DFT-HSE06 predicts that Se substituting for Ru in RuO2 (Pa-3) (1 in 8) has a substitution energy of 2.8 eV.
DFT-PBEsol predicts that Bi substituting for Se in SnSe (I4/mmm) (1 in 18) has a substitution energy of 1.3 eV.
DFT (LDA) gives substitutional silicon on the gallium site (site 5 of 7) in AlGa$_7$Te$_4$Se$_4$ (P3m1) (1 in every 21 substituted) (remark: doubtful: it includes the strain energy of another functional's geometry) a substitution energy of 1.3 eV.
SevenNet-0 (machine-learned potential) gives Hf substituting for Nb (16-fold site) in Be3Nb (R-3m) (1 in 12) a substitution energy of 0.3 eV.
DFT-PBEsol predicts that substitutional zinc on the cobalt site in NiCoY$_2$B$_2$N$_2$ (P$\bar{4}$m2) (1 in every 4 substituted) has a substitution energy of 1.3 eV.
DFT-HSE06 gives Pb substituting for In (site 2 of 2) in In3BiTe4 (Pmmn) (1 in 12) (remark: doubtful: it includes the strain energy of another functional's geometry) a substitution energy of -0.1 eV.
PET-MAD-S 1.6 (machine-learned potential) predicts that substitutional zinc on the aluminum site (site 2 of 2) in D022 Al$_3$V (1 in every 27 substituted) has a substitution energy of 0.4 eV.
DFT-PBEsol predicts that substitutional tin on the phosphorus site (next to 1 La, 2 Sc and 3 Y) in lanthanum yttrium scandium phosphide (LaY$_2$ScP$_4$) (P2/m) (1 in every 16 substituted) has a substitution energy of 2.4 eV.
vdW-DF gives substitutional iron on the nickel site in intermetallic MoNiAl$_{10}$ (R$\bar{3}$) (1 in every 4 substituted) (remark: doubtful: it includes the strain energy of another functional's geometry) a substitution energy of -0.1 eV.
DFT-PBEsol predicts that substitutional gold on the palladium site in intermetallic HfPdCuIn (F$\bar{4}$3m) (1 in every 8 substituted) has a substitution energy of 0.5 eV.
DFT (LDA) gives substitutional gallium on the aluminum site in AlCuSSe (I2$_1$2$_1$2$_1$) (1 in every 8 substituted) (remark: doubtful: it includes the strain energy of another functional's geometry) a substitution energy of 0.8 eV.
vdW-DF predicts that substitutional lead on the indium site (site 3 of 5) in indium gallium phosphide (In$_5$Ga$_2$P$_7$) (P1) (1 in every 10 substituted) (remark: doubtful: it includes the strain energy of another functional's geometry) has a substitution energy of 1.3 eV.
DFT-r2SCAN gives substitutional germanium on the arsenic site (site 1 of 3) in Ga$_3$In$_2$As$_3$Sb$_2$ (Cm) (1 in every 9 substituted) (remark: doubtful) a substitution energy of 0.9 eV.
DFT-PBEsol gives substitutional zirconium on the niobium site (next to 2 Al, 6 Mo and 6 Nb) in intermetallic Nb$_6$Mo$_5$Al (C2/m) (1 in every 12 substituted) a substitution energy of 0.2 eV.
SevenNet-l3i5 (machine-learned potential) gives Sb substituting for As (site 4 of 6) in BaAs2 (Pc) (1 in 24) a substitution energy of 0.1 eV.
r2SCAN+SOC gives substitutional titanium on the tantalum site in intermetallic MgTaNi$_2$ (P4/mmm) (1 in every 8 substituted) (remark: doubtful: it includes the strain energy of another functional's geometry) a substitution energy of -0.6 eV.
PET-OMat-S (machine-learned potential) gives Nb substituting for Zr in ZrNiGa (P-62m) (1 in 9) a substitution energy of 1.0 eV.
DFT-HSE06 gives substitutional iodine on the tellurium site (site 3 of 4) in Mo$_3$TaS$_4$Te$_4$ (Pm) (1 in every 8 substituted) (remark: doubtful: it includes the strain energy of another functional's geometry) a substitution energy of -0.2 eV.
r2SCAN+rVV10 gives substitutional mercury on the silver site in CrAgP$_2$S$_6$ (P2/c) (1 in every 4 substituted) (remark: not the ground state) a substitution energy of 0.8 eV.
DFT-r2SCAN predicts that S substituting for N (next to 1 Cr, 1 Ti and 4 W) in TiWCr2N2 (P4mm) (1 in 8) has a substitution energy of 3.9 eV.
PET-OMat-S (machine-learned potential) gives substitutional indium on the silicon site in plutonium ruthenium silicide (PuRu$_2$Si$_2$) (I4/mmm) (1 in every 10 substituted) a substitution energy of 2.6 eV.
DFT-r2SCAN predicts that substitutional cobalt on the nickel site in intermetallic MnRh$_4$NiGa$_2$ (P4/mmm) (1 in every 4 substituted) has a substitution energy of 0.1 eV.
DFT-HSE06 predicts that substitutional boron on the carbon site in vanadium gallium carbide (V$_3$GaC) (Cmcm) (1 in every 6 substituted) has a substitution energy of 0.7 eV.
DFT-HSE06 predicts that substitutional rhenium on the silicon site in iron silicide (FeSi$_2$) (P4/mmm) (1 in every 16 substituted) (remark: doubtful: it includes the strain energy of another functional's geometry) has a substitution energy of 2.2 eV.